{"compound": "ferroelectric Pca2_1 Hf0.5Zr0.5O2(001) film sandwiched between W(110) electrodes under short-circuit conditions", "system": "single-domain ordered alloy film of 8 cation planes, atomically sharp contacts to bcc tungsten strained to match it, P with respect to cubic fluorite, 1/6 additional oxygen per outermost cation at the upper contact, polarized toward that contact", "method": "RPBE on r2SCAN+rVV10 geometries", "remark": "not checked against measurements", "out-of-plane internal field E_int in the film (positive if parallel to the polarization) [MV/cm]": 2.4}
{"compound": "FE Hf0.5Zr0.5O2(111) (Pca2_1) between (111)-oriented iridium plates with no voltage across them", "system": "6 cation planes thick, ordered alloy, fcc Ir strained to fit the film, abrupt single-domain model, polarization counted from cubic fluorite, with 1/2 O added for each outermost cation at its top interface, polarized toward the top interface", "method": "LDA on r2SCAN+rVV10 geometries", "remark": "not checked against measurements", "out-of-plane internal field E_int in the film (positive if parallel to the polarization) [MV/cm]": 2.6}
{"compound": "shorted metal-ferroelectric-metal structure of Pca2_1 Hf0.5Zr0.5O2(001) with Ti-terminated TiN(111) as top and bottom electrodes", "system": "t = 8 cation planes, cation-ordered alloy, rock-salt TiN strained to lattice-match the film, sharp single-domain model, P measured from the cubic fluorite phase, Mo substituted for the electrode metal in its first plane at the top interface, P directed toward the top interface", "method": "r2SCAN+rVV10", "remark": "not checked against measurements", "out-of-plane internal field E_int in the film (positive if parallel to the polarization) [MV/cm]": 5.5}
{"compound": "FE Hf0.5Zr0.5O2(111) (Pca2_1) between (111)-oriented rhodium plates with no voltage across them", "system": "6 cation planes thick, ordered alloy, fcc Rh strained to fit the film, abrupt single-domain model, polarization counted from cubic fluorite, with 1 O added for each outermost cation at its top interface, polarized away from the top interface", "method": "LDA on r2SCAN+rVV10 geometries", "remark": "not checked against measurements", "out-of-plane internal field E_int in the film (positive if parallel to the polarization) [MV/cm]": -3.6}
{"compound": "ferroelectric Pca2_1 Hf0.5Zr0.5O2(001) film sandwiched between Mo(110) electrodes under short-circuit conditions", "system": "single-domain ordered alloy film of 8 cation planes, atomically sharp contacts to bcc molybdenum strained to match it, P with respect to cubic fluorite, 1/2 additional hydrogen per outermost cation at the upper contact, polarized toward that contact", "method": "PBEsol on r2SCAN+rVV10 geometries", "remark": "not checked against measurements", "out-of-plane internal field E_int in the film (positive if parallel to the polarization) [MV/cm]": 1.7}
{"compound": "short-circuited metal-insulator-metal stack (metal: Mo(110), insulator: wurtzite Al0.67Sc0.33N(0001))", "system": "8 cation planes thick, ordered alloy with zigzag chains of the rarer cation, bcc Mo strained to fit the film, abrupt single-domain model, with Al in place of all the outermost cations at its top interface, polarized away from the top interface", "method": "PBEsol on r2SCAN+rVV10 geometries", "remark": "not checked against measurements", "out-of-plane internal field E_int in the film (positive if parallel to the polarization) [MV/cm]": 2.6}
{"compound": "(0001)-oriented wurtzite Al0.67Sc0.33N between short-circuited titanium-terminated TiN(111) electrodes", "system": "8 cation planes thick, ordered alloy with zigzag chains of the rarer cation, rock-salt TiN strained to fit the film, single domain, with Y in place of all the outermost cations at its top interface, polarized away from the top interface", "method": "r2SCAN+rVV10", "remark": "not checked against measurements; the electrode is strained by up to 5.6%; carriers spilled into the film in r2SCAN+rVV10, so barriers and fields reflect a pinned band edge, not the interface", "out-of-plane internal field E_int in the film (positive if parallel to the polarization) [MV/cm]": 15.1}
{"compound": "a shorted capacitor of polar (Pca21) Hf0.5Zr0.5O2 (001) between Ta-ended TaN(111) electrodes", "system": "8 cation planes thick, ordered alloy, rock-salt TaN strained to fit the film, abrupt single-domain model, polarization counted from cubic fluorite, with 1 O removed for each outermost cation at its top interface, polarized toward the top interface", "method": "LDA on r2SCAN+rVV10 geometries", "remark": "not checked against measurements; an electrode reconstructed", "out-of-plane internal field E_int in the film (positive if parallel to the polarization) [MV/cm]": -1.8}